Calculated properties

crystal; case; functional; remark; result
Fm-3m PbS(110) on I4/mmm CsAuCl3(100), fit 2; -; r2SCAN+rVV10; -; "interface separation energy 0.287 J m⁻²; smallest cross-interface atomic separation 2.98 Å; dipole potential step across the interface -0.857 eV"
P4/nmm BiOF(001) on P4/mmm Ca3BN3(110); -; r2SCAN+rVV10 with HSE06 band edges; -; "valence band step from Ca3BN3 to BiOF -3.20 eV; conduction band step from Ca3BN3 to BiOF -0.287 eV"
cubic RuAl(110)/orthorhombic LaRh(111) junction, lattice match 3; -; r2SCAN+rVV10; -; "interface separation energy 2.85 J m⁻²; smallest cross-interface atomic separation 2.46 Å; contact potential difference Φ(RuAl) − Φ(LaRh) 1.60 eV"
film of cubic LaMg2(111) on rhombohedral LaAlO3(0001); -; r2SCAN+rVV10 with HSE06 band edges; this method failed a lab check: a barrier's change between two metals on one substrate; "barrier height Φ_Bn 0.893 eV; barrier height Φ_Bp 4.35 eV"
cubic AuZn(100)/orthorhombic Ba2ZnBi2(010) junction; -; r2SCAN+rVV10; this method failed a lab check: work of separation; interface separation energy 1.33 J m⁻²
α-Ga4GeO8; (20-1) surface plane; r²SCAN; -; surface formation energy 0.90 J m⁻²
LaOI/MoxW1−xS2 (x = 0.5) van der Waals heterostructure; -; HSE06 with r2SCAN's spin-orbit shift; -; "theoretical bandgap of Mo0.5W0.5S2 2.05 eV; theoretical bandgap of LaOI 4.50 eV"
kagome Fe3Sn2; -; r²SCAN; -; compression modulus 81 GPa
film of face-centered cubic Au(110) on cubic CuI(110); -; r2SCAN+rVV10 with HSE06 band edges; this method failed a lab check: a barrier's change between two metals on one substrate; "barrier height Φ_Bn 2.01 eV; barrier height Φ_Bp 0.550 eV"
Fm-3m Pb(100) on Pm-3m SrTiO3(100); -; r2SCAN+rVV10; -; "smallest cross-interface atomic separation 2.52 Å; dipole potential step across the interface -0.183 eV"
CrB-type NiB(010)/hexagonal LaZn5(10-10) junction; -; r2SCAN+rVV10; -; "interface separation energy 2.90 J m⁻²; smallest cross-interface atomic separation 2.04 Å; contact potential difference Φ(NiB) − Φ(LaZn5) 1.10 eV"
rhombohedral Bi3Se4(0001)/cubic MgPd(111) junction; -; r2SCAN+rVV10; -; "interface separation energy 1.37 J m⁻²; smallest cross-interface atomic separation 2.67 Å; contact potential difference Φ(Bi3Se4) − Φ(MgPd) 0.505 eV"
P63mc CdSe(10-10) on P42/mnm SnO2(110); -; r2SCAN+rVV10 with HSE06 band edges; -; "valence band step from SnO2 to CdSe 2.02 eV; conduction band step from SnO2 to CdSe 0.621 eV"
half-Heusler YPtSb(110) on top of tetragonal Si3Ge(112) [diamond structure (110)]; -; r2SCAN+rVV10 with HSE06 band edges; -; "valence band step from Si3Ge to YPtSb 0.612 eV; conduction band step from Si3Ge to YPtSb 0.429 eV"
cubic ZrB12(100)/hexagonal Ti2AlC(0001) junction, lattice match 2; -; r2SCAN+rVV10; -; "interface separation energy 5.14 J m⁻²; smallest cross-interface atomic separation 2.10 Å; contact potential difference Φ(ZrB12) − Φ(Ti2AlC) -0.0254 eV"
In2AsP(001) with an IrSi overlayer; -; r2SCAN with HSE06 band edges; "this method failed a lab check: a barrier's change between two contacts on one III–V crystal; this method failed a lab check: a barrier's change between two nitrides or other such compounds on Si or Ge"; "barrier height Φ_Bn 0.0485 eV; barrier height Φ_Bp 0.702 eV"